Computed values

## inward H diffusion at the FM Ni(100) surface, 1.8 H atoms per nm², from the lowest-energy adsorption site to the lowest-energy subsurface site at depth ≤ 2.15 Å
RPBE on rescaled rev-vdW-DF2 geometries results
remark: the same calculation in rev-vdW-DF2 missed its lab check
effective barrier for the overall process, ZPE not included: 0.98 eV

## beta-gallium oxide [C2/m], Br-on-O substitution, charge +2, spin 1/2, on the O site with 3 Ga at a mean 1.91 Å, about C1 symmetry, nucleus: O with 3 Ga at 1.93 to 2.16 Å, with the most spin
DD-PBE0 on HSE06 geometries results
remark: this charge is never the stable one
isotropic ¹⁷O hyperfine constant A_iso: -74.2 MHz
axial component of the ¹⁷O hyperfine tensor, (A∥ − A_iso)/2: -104 MHz
eQV_zz/h at the ¹⁷O nucleus: -9.60 MHz
atomic spin population (Voronoi partitioning): 0.656 electrons

## cubic diamond (carbon), Be-vacancy complex, spin-polarized, total moment 1 μB at charge state -1 and 2 μB at charge state -2
DD-r²SCAN results
remark: such values missed their lab check
Eem^vert (e⁻ capture, initial q = -1): 2.70 eV
vertical electron photoionization energy of the defect in charge state -2: 2.99 eV
Eem^vert (h⁺ capture, initial q = -2): 2.60 eV
vertical hole photoionization energy of the defect in charge state -1: 2.88 eV

## the gas-phase dissociative electron attachment e⁻ + NbF5(OH2) → NbF4(OH2)⁻ (as loosely held pieces) + F
CCSD(T)//ωB97X-D3(BJ) results
remark: not checked against measurements
thermodynamic threshold (T = 0 K): 3.98 eV

## Fe(110) (one adatom), reaction Fe* + 2 HCl(g) + 2 NH3(g) → FeCl2(NH3)2(g) + H2(g) at the added Fe atom (originally bonded to 4 Fe), 1.44 nm² slab cell
rev-vdW-DF2//r²SCAN+rVV10 results
remark: not checked against measurements
overall reaction energy per atom removed: -1.75 eV

## low-cristobalite SiO2(101) with 4.9 NH2 per square nanometre, etch step (*O)SiF3 + Cl2(g) → *OCl + SiClF3(g) (Cl2 breaking the last Si-O back bond; once the site has reacted with 2 HF), A_cell = 1.63 nm²
r²SCAN+rVV10 results
remark: the surface is metastable, as it has a lower form
ΔE_ZPE, adsorbed reactant to TS: -0.02 eV
ΔE_ZPE of the transition state vs. separated reactants: 0.01 eV
ΔZPE_ads (before reaction): 0.02 eV
zero-point correction ΔE_ZPE to the energy of reaction from isolated reactants to isolated products: -0.02 eV

## zero-bias MIM junction of FE ZrO2(111) (Pca2_1) with Ru(0001) on both sides, 6 cation planes thick, hcp Ru strained to fit the film, abrupt single-domain model, polarization counted from cubic fluorite, with 1/2 O removed and 1/2 N added for each outermost cation at its top interface, polarized away from the top interface
r²SCAN+rVV10 results
remark: not checked against measurements
out-of-plane polarization at the film center normalized to the bulk value: 113 %

## silicon (Si), complex of S at a substitutional site and Te at a substitutional site, most favourable atomic arrangement for each defect charge
r²SCAN results
trace of the relaxation volume tensor for q = +2, EF at the VBM: 13.8 Å^3
relaxation volume of the defect with charge +2, electron chemical potential at the CBM: 8.1 Å^3
rate of change of the formation energy with equibiaxial tensile strain in (001), charge +2, Fermi level at the top of the valence band: -105 meV/%
dE_f/dε for uniaxial stress ∥ [110] (ε > 0 in tension, q = +2, EF = E_VBM, min. over orientations): -100 meV/%
strain coefficient of the formation energy (tension positive) for uniaxial loading along [110] with free lateral relaxation, most positive over orientations, charge +2, Fermi level at EV: 1 meV/%